Simulation summary

SiH2OCH(CH3)2(a) → SiHOCH(CH3)2(a) + H(a) on the Si-terminated (111) face of TiSi2, Strukturbericht C54 by harmonic transition-state theory on rev-vdW-DF2 (remark: this method missed its lab check on barriers) → log10 of the forward rate constant in s⁻¹ at 200 °C 9.2, log10 of the forward rate constant in s⁻¹ at 300 °C 9.8, log10 of the forward rate constant in s⁻¹ at 400 °C 10.3, log10 of the reverse reaction rate per site in s⁻¹ at unit coverages and 300 °C 8.8
HCHO/PtSi(011), Si-terminated, axes b < a < c by RPBE//rev-vdW-DF2 (remark: the same calculation in rev-vdW-DF2 missed its lab check) → adsorption energy, with more negative values meaning stronger binding -1.51 eV, reaction energy to form it from the gases CH4, H2O and H2 0.86 eV
amorphous Si3N4 with 4.3×10¹⁴ cm⁻² NH2 and 4.3×10¹⁴ cm⁻² NH, reaction N-H* + HfCl4 → N-HfCl3* + HCl at a full inhibitor layer of 1,2-ethanedithiol (bound by ethanedithiol + NH2* → C2H5S2* + NH3; 3.4 per nm²), in-plane cell area 1.16 nm², pressure of the gas 10 Pa by transition-state theory on optB88-vdW//r2SCAN+rVV10 (remark: not checked against measurements; from a constrained structure, not a true saddle; its edge-sharing tetrahedra may be unusually reactive; one patch of a glass that a learned potential made; the reference layer relaxed to a lower form; the slab has a lower form; with estimated vibrations) → lg(r_net / s⁻¹) per site, competing pathways excluded, T = 150 °C -10.7, lg(r_net / s⁻¹) per site, competing pathways excluded, T = 250 °C -8.3, lg(r_net / s⁻¹) per site, competing pathways excluded, T = 350 °C -7.3
bare W(110), RuO4 adsorbed, 1.13 nm² cell, gas at 10 Pa by transition-state theory on optB88-vdW//r2SCAN+rVV10 (remark: not checked against measurements; a lower, reacted state exists) → lg θ_eq for molecular adsorption at 250 °C, with no reactions considered 0.0
zincblende Ge0.5Si0.5 in F-43m, #216, substitutional indium impurity at the germanium site (InGe), ordered structure, -1 charge state, defect concentration 1×10²⁰ cm⁻³, electron-phonon scattering neglected by PBEsol (partly with r2SCAN force constants) + T-matrix and Boltzmann transport (remark: the same calculation in r2SCAN missed its lab check on dopants that give free carriers; the real, disordered material conducts heat much less well) → average inverse relaxation time for phonon-defect scattering at 0.5 THz (force-constant change ΔK only) 0.0052 ns⁻¹, average inverse relaxation time for phonon-defect scattering at 1 THz (force-constant change ΔK only) 0.083 ns⁻¹, average inverse relaxation time for phonon-defect scattering at 1.5 THz (force-constant change ΔK only) 0.56 ns⁻¹, average inverse relaxation time for phonon-defect scattering at 2 THz (force-constant change ΔK only) 8.0 ns⁻¹, average inverse relaxation time for phonon-defect scattering at 3 THz (force-constant change ΔK only) 46 ns⁻¹, average inverse relaxation time for phonon-defect scattering at 4 THz (force-constant change ΔK only) 36 ns⁻¹
a-InGaZnO (In:Ga:Zn = 3:1:2), O atom (bonded to 2 In and 1 Zn; to 3 In and 1 Zn without the defect; 2.83 Å from the defect) at interstitial H (charge +1; as a hydroxyl; nearest metals Zn at 2.4 Å, In at 2.7 Å, In at 2.7 Å, In at 2.7 Å and Ga at 3.4 Å) by LAK on r2SCAN geometries (remark: such values missed their lab check; a learned potential made the glass) → C_Q (e²qQ/h) of ¹⁷O 4.25 MHz
rhombohedral barium titanate in R3m, #160, substitutional arsenic impurity at the oxygen site (AsO) by r2SCAN with HSE06 band edges (remark: such peaks were too low in GaN; this method missed its lab check on levels) → PL band maximum ħω_max for radiative capture of a VBM hole in charge state -1 2.07 eV
gas-phase ion-pair formation e⁻ + ZnMe → Zn⁺ + CH3⁻ + e⁻ by r2SCAN-D4//ωB97X-D3(BJ) (remark: not checked against measurements) → reaction threshold energy from thermochemistry at 0 K 10.25 eV